DFT-HSE06 run on Pb2HfTiO6 (Imm2), at 12 GPa finished: calculated bandgap energy = 2.76 eV